vitreous Si3N4, reaction Si-N + H2 → Si-H + H-N of one molecule with one Si-N bond, single reaction site picked for a low TS: breaking bond 1.79 Å, first shell of attacked Si 4 N, first shell of leaving N 3 Si, angles to the bond at leaving atom 108° and 123° | rev-vdW-DF2 on r2SCAN+rVV10 geometries (remark: not checked against measurements; a learned potential made the glass) | energy of the pre-reaction complex relative to the gas-phase molecule and the bare glass: 0.89 eV
Si2Ti [Fddd], F hopping between interstitial positions, a < b < c, along the fastest direction [100], p(HF) = p(H2) = 1 bar, assuming a dilute solution and no compound formation | r2SCAN + harmonic transition-state theory (remark: not checked against measurements) | base-10 logarithm of the permeability in atoms per meter per second at 100 °C: -22.0 | base-10 logarithm of the permeability in atoms per meter per second at 400 °C: -4.4 | base-10 logarithm of the permeability in atoms per meter per second at 800 °C: 3.9
amorphous Ga-Zn mixed oxide with a molar Ga-to-Zn ratio of 1:5, O atom (bonded to 1 Ga and 2 Zn; to 1 Ga and 3 Zn without the defect; 3.91 Å from the defect) at an O vacancy (charge +2; the missing O was bonded to 4 Zn; nearest metals Zn at 2.3 Å, Zn at 2.7 Å, Zn at 2.8 Å, Zn at 3.4 Å and Zn at 3.7 Å) | LAK on r2SCAN geometries (remark: such values missed their lab check; a learned potential made the glass) | NQCC C_Q for ¹⁷O: -3.87 MHz
conversion 2 InBr3 (solid) → In2Br6 (gas), C2/m, layered, Z(primitive) = 2 | PBE0-D4//rev-vdW-DF2 (remark: the same calculation in rev-vdW-DF2 missed its lab check on differences between like compounds; the volume may be wrong, to judge by measurements) | magnitude of the static lattice energy (vibrations neglected): 185.8 kJ/mol | molar enthalpy of sublimation at T = 298 K: 181.1 kJ/mol
RhAl [Pm-3m], free-standing 0.58 nm diameter [100] nanowire, 6 atoms per repeat, as Al3Rh3, 300 K, current along the wire | PBEsol on rescaled r2SCAN geometries (remark: not checked against measurements) | ballistic conductance at E − EF = -0.2 eV: 3.85 G₀ | ballistic conductance at E − EF = -0.1 eV: 3.12 G₀ | ballistic conductance at E − EF = +0.1 eV: 3.73 G₀ | ballistic conductance at E − EF = +0.2 eV: 3.07 G₀
6-atom Al cluster on the Mo(110) surface, adsorbed without reacting with the surface | RPBE (remark: the same calculation in r2SCAN+rVV10 missed its lab check) | energy of the heaped or upright form less the flat-lying form: 0.92 eV
gas-phase dissociative ionization e⁻ + InMe2(NMe2) → InMe2⁺ + NMe2 + 2 e⁻ | r2SCAN-D4//ωB97X-D3(BJ) (remark: not checked against measurements) | thermochemical threshold at 0 K: 8.32 eV
gas-phase reaction CH4 → CH3 + H | a collision-limit estimate on ωB97M-V//PBE0-D3(BJ) (remark: not checked against measurements) | log10 of an upper bound on the high-pressure rate constant in s⁻¹ at 200 °C: -31.3 | log10 of an upper bound on the high-pressure rate constant in s⁻¹ at 300 °C: -22.8 | log10 of an upper bound on the high-pressure rate constant in s⁻¹ at 400 °C: -16.8
low-density non-crystalline InGaZnO4 (mass density 5.53 g/cm³), Ga atom (bonded to 4 O; 3.10 Å from the defect) at an O vacancy holding one H (charge -1; as H on metal; the missing O was bonded to 1 In, 1 Ga and 1 Zn; nearest metals Ga at 1.8 Å, Zn at 1.9 Å, In at 2.6 Å, Ga at 2.8 Å and Ga at 3.4 Å) | LAK on r2SCAN geometries (remark: such values missed their lab check; a learned potential made the glass; metals trap two of the electrons, and in HSE06 such forms are almost never as stable as charge +1) | C_Q (e²qQ/h) of ⁷¹Ga: 10.3 MHz
the gas-phase dissociation GaH2(AsH3)⁺ → GaH(AsH3)⁺ + H | ωB97M-V//ωB97X-D3(BJ) (remark: not checked against measurements) | dissociation energy (T = 0 K): 3.29 eV
oxygen-deficient Pb-doped rutile TiO2 (1 Ti-site Pb and 1 O vacancy in 12 f.u.), lowest-energy configuration found, zero stress, space group Pm, axes of the ideal rutile cell with a ≤ b | r2SCAN+rVV10 (remark: not checked against measurements; the rutile cell is partly reconstructed; the rutile cell can't hold a distortion that may lower it) | length of lattice vector a: 4.644 Å | lattice constant b: 4.644 Å | c-axis lattice constant: 2.960 Å | formula unit volume Vfu: 31.89 Å^3 | largest departure of a unit-cell angle from 90°: 1.7 deg
amorphous TiO2 with 4.1 OH per nm², HfCl4 adsorbed on a full inhibitor layer of trimethoxy(propyl)silane (bound by Si(nPr)(OMe)3 + H* → SiC5H13O2* + CH4O; 2.0 per nm²), less one molecule per cell,, 1.46 nm² cell | transition-state theory on r2SCAN+rVV10 (remark: not checked against measurements; one patch of a glass that a learned potential made; with estimated vibrations) | Arrhenius activation energy of molecular desorption at 250 °C: 1.83 eV | log10 A (s⁻¹), molecular desorption, 250 °C: 17.9 | decadic logarithm of the molecular desorption rate constant in s⁻¹ at 150 °C: -4.0 | decadic logarithm of the molecular desorption rate constant in s⁻¹ at 250 °C: 0.2 | decadic logarithm of the molecular desorption rate constant in s⁻¹ at 350 °C: 3.0
charge-compensated La/Ce co-doped polar orthorhombic ZrO2 (Pca2_1) with La on 6.25% and Ce on 3.12% of cation sites and vacancies on 1.56% of O sites, σ = 0, single SQS configuration, Zr29La2CeO63 | r2SCAN+rVV10 | cell volume normalised by the number of cation sites: 34.81 Å^3 | average polar distortion amplitude per anion, measured from the fluorite positions: 0.260 Å
the 180° domain wall on (010) in polar orthorhombic (Pca21) HfO2, with the tetragonal pattern kept and the polar layers in register, at +1% biaxial strain across the polar axis | r2SCAN+rVV10 | mean Hf bond length inside a domain: 2.153 Å | average length of the bonds formed by Hf at the domain boundary: 2.171 Å | average Hf bond length in the activated state for wall propagation: 2.236 Å
diamond cubic Si [Fd-3m], interstitial Rh, charge 0, spin 1/2, about C2v symmetry, nucleus: Si with 4 Si at 2.35 to 2.36 Å, 4.44 Å from the atom with the most spin, mean of 4 alike | HSE (remark: sensitive to the k-mesh; the isotropic part lacks core polarization) | ²⁹Si principal hyperfine coupling constant (smallest in magnitude): -10.6 MHz | ²⁹Si A-tensor principal component of second-largest magnitude: -11.2 MHz | ²⁹Si A-tensor eigenvalue of greatest magnitude: -16.3 MHz
the gas-phase dissociation GaF2I → GaF2 + I | ωB97M-V//ωB97X-D3(BJ) (remark: not checked against measurements) | bond dissociation energy at 0 K: 2.83 eV